Within OFR2, HfTi₂Cu₃Ga₃ (space group Amm2) (remark: doubtful: it includes the strain energy of another functional's geometry) is found to have a ΔH_mix relative to HfCuGa (P6̄2m) and TiCuGa (P6̄2m) of 3.730 meV atom⁻¹.